W2Mo2SeTe7 (P3m1) was studied in GW (G0W0@r²SCAN), where its theoretical smallest direct gap equals 0.850 eV.